First-principles data

(110) WGeSi surface (I4mm, tetragonal), 11.6 Å thick film
functional: optB88-vdW
density of states within about 0.2 eV of the Fermi energy: 0.613 states/eV per atom